DFT results

compound & symmetry & theory & remark & result & measured \\
\hline
monoclinic MnNa3Rh2S6 & No. 12 & r²SCAN shifted to the HSE06 gap & - & refractive index extrapolated to infinite wavelength 3.06; high-frequency dielectric constant 9.37; refractive index n (λ = 589 nm) 3.37; long-wavelength birefringence 0.681; birefringence at a wavelength of 589 nm 1.649; E_onset (direct absorption, α = 1/μm) 1.07 eV & - \\
trigonal IrMnO6Zn & No. 163 & r²SCAN+U shifted to the HSE06 gap & - & refractive index extrapolated to infinite wavelength 3.07; high-frequency dielectric constant 9.43; refractive index n (λ = 589 nm) 3.81; long-wavelength birefringence 0.426; birefringence at a wavelength of 589 nm 1.170; E_onset (direct absorption, α = 1/μm) 1.72 eV & - \\
CsBiCdBr6 & P312 & r²SCAN shifted to the HSE06 gap + SOC & - & refractive index extrapolated to infinite wavelength 1.95; high-frequency dielectric constant 3.79; refractive index n (λ = 589 nm) 2.06; long-wavelength birefringence 0.030; birefringence at a wavelength of 589 nm 0.045; Abbe value 10 & - \\
trigonal MgO6TeV & No. 163 & r²SCAN shifted to the HSE06 gap & - & refractive index extrapolated to infinite wavelength 2.08; high-frequency dielectric constant 4.33; refractive index n (λ = 589 nm) 2.20; long-wavelength birefringence 0.345; birefringence at a wavelength of 589 nm 0.515; Abbe value 7.4 & - \\
K3Pb2TaS6 & C2/m & r²SCAN+rVV10 shifted to the HSE06 gap & - & refractive index extrapolated to infinite wavelength 2.84; high-frequency dielectric constant 8.09; refractive index n (λ = 589 nm) 3.77; long-wavelength birefringence 0.670; birefringence at a wavelength of 589 nm 1.856; E_onset (direct absorption, α = 1/μm) 1.83 eV & - \\
rhombohedral Al2Ba3H6O18P6 & No. 148 & r²SCAN shifted to the HSE06 gap & - & refractive index extrapolated to infinite wavelength 1.64; high-frequency dielectric constant 2.71; refractive index n (λ = 589 nm) 1.66; long-wavelength birefringence 0.006; birefringence at a wavelength of 589 nm 0.006; Abbe value 70 & - \\
tetragonal HfNa6O5 & No. 107 & r²SCAN shifted to the HSE06 gap & - & refractive index extrapolated to infinite wavelength 1.69; high-frequency dielectric constant 2.86; refractive index n (λ = 589 nm) 1.72; long-wavelength birefringence 0.006; birefringence at a wavelength of 589 nm 0.009; Abbe value 33 & - \\
cubic Ba2O6PrRu & No. 225 & r²SCAN shifted to the HSE06 gap & 4f levels left out & refractive index extrapolated to infinite wavelength 2.24; high-frequency dielectric constant 5.02; refractive index n (λ = 589 nm) 2.37; E_onset (direct absorption, α = 1/μm) 2.99 eV; computed absorption onset relative to the band gap 0.73 eV; E_onset (direct absorption, α = 10/μm) 3.08 eV & - \\
orthorhombic InO3Sc & No. 62 & r²SCAN shifted to the HSE06 gap & - & refractive index extrapolated to infinite wavelength 2.04; high-frequency dielectric constant 4.16; refractive index n (λ = 589 nm) 2.08; long-wavelength birefringence 0.049; birefringence at a wavelength of 589 nm 0.051; Abbe value 33 & - \\
szmikite (MnSO4·H2O) & - & r²SCAN+U shifted to the HSE06 gap & - & refractive index extrapolated to infinite wavelength 1.60; high-frequency dielectric constant 2.57; refractive index n (λ = 589 nm) 1.62; long-wavelength birefringence 0.062; birefringence at a wavelength of 589 nm 0.064; Abbe value 71 & refractive index 1.595 (szmikite, at 589 nm, anisotropic crystal) \\
monoclinic Cs2S4SrZn2 & No. 12 & r²SCAN+rVV10 shifted to the HSE06 gap & - & refractive index extrapolated to infinite wavelength 2.08; high-frequency dielectric constant 4.33; refractive index n (λ = 589 nm) 2.15; long-wavelength birefringence 0.052; birefringence at a wavelength of 589 nm 0.058; Abbe value 20 & - \\
tetragonal Ac5NaS8 & No. 82 & r²SCAN+rVV10 shifted to the HSE06 gap & - & refractive index extrapolated to infinite wavelength 2.44; high-frequency dielectric constant 5.94; refractive index n (λ = 589 nm) 2.56; long-wavelength birefringence 0.015; birefringence at a wavelength of 589 nm 0.016; Abbe value 15 & - \\
monoclinic C12H18CdN2O6 & No. 15 & r²SCAN+rVV10 shifted to the HSE06 gap & - & refractive index extrapolated to infinite wavelength 1.69; high-frequency dielectric constant 2.86; refractive index n (λ = 589 nm) 1.72; long-wavelength birefringence 0.221; birefringence at a wavelength of 589 nm 0.263; Abbe value 27 & - \\
triclinic C14H11ClN2OS & No. 2 & r²SCAN+rVV10 shifted to the HSE06 gap & - & refractive index extrapolated to infinite wavelength 1.89; high-frequency dielectric constant 3.58; refractive index n (λ = 589 nm) 1.98; long-wavelength birefringence 0.504; birefringence at a wavelength of 589 nm 0.605; Abbe value 12 & - \\
monoclinic In2Na3O6Rh & No. 12 & r²SCAN shifted to the HSE06 gap & - & refractive index extrapolated to infinite wavelength 1.99; high-frequency dielectric constant 3.97; refractive index n (λ = 589 nm) 2.05; long-wavelength birefringence 0.145; birefringence at a wavelength of 589 nm 0.167; Abbe value 24 & - \\
Fe3Cr2Si3O12 & Cc & r²SCAN+U shifted to the HSE06 gap & - & refractive index extrapolated to infinite wavelength 1.93; high-frequency dielectric constant 3.71; refractive index n (λ = 589 nm) 1.96; Abbe value 36; E_onset (direct absorption, α = 1/μm) 4.21 eV; computed absorption onset relative to the band gap 0.44 eV & - \\